First-principles data

| formula | space group | case | functional | remark | result |
|---|---|---|---|---|---|
| quartz (silicon(IV) oxide) | P3₂21, no. 154 | substitutional P impurity at the Si site, charge 0, spin 1/2, about C2 symmetry, nucleus: O with 2 Si at 1.61 to 1.62 Å, 4.09 Å from the atom with the most spin, mean of 2 alike | r²SCAN on HSE06 geometries | this charge is never the stable one | oxygen-17 quadrupole coupling constant (QCC) -4.81 MHz; spin-up minus spin-down electron count in the atom's Voronoi cell 0.011 electrons |
| monoclinic HfO2 | P21/c | interstitial N, charge 0, spin 1/2, about C1 symmetry, nucleus: O with 3 Hf at 2.04 to 2.11 Å, 3.18 Å from the atom with the most spin | DD-PBE0 on HSE06 geometries | the sign means little, as η is near 1 | oxygen-17 quadrupole coupling constant (QCC) 1.01 MHz |